compound, system, functional, force pulling the AlF fragment back toward the surface at 126.13 fs [eV/Å], force pulling the AlF fragment back toward the surface at 168.63 fs [eV/Å], force pulling the AlF fragment back toward the surface at 224.2 fs [eV/Å], force pulling the AlF fragment back toward the surface at 289.58 fs [eV/Å], force pulling the AlF fragment back toward the surface at 358.23 fs [eV/Å]
"initially bare Al(111), then modified (added F: 7.3 per nm²)", "recoil ejection of AlF from the surface, kick along the outward normal to the group AlF as a whole with ligands that it shared with its neighbours, which has 7 Al-Al and 1 F-Al bonds to the surface and whose Al lies 4.69 Å below the highest atom, 0.83 nm² cell at 0 K, one trajectory after a recoil of 5.364 eV", r²SCAN molecular dynamics, 0.58, 0.26, 0.05, 0.01, 0.03